[r2SCAN meta-GGA] missing O atom near the interface of a SiO2 film on GaN(1-100), distance to interface 2 = 4.3 Å, in a-SiO2, Si coordination number 2 (remark: one site in one model; a metastable level in HSE06; the same calculation in HSE06 missed its lab check): transition level above valence band of GaN (+1/0) = 1.41 eV
[PBEsol on rescaled r²SCAN geometries] Cu (copper) [Fm-3m, No. 225], isolated 1.79 nm thick (100) slab, 10-layer slab (remark: not checked against measurements): excess energy over the bulk crystal (0 K) = 0.141 eV/atom, excess energy per nominal surface area (0 K) = 1.78 J/m²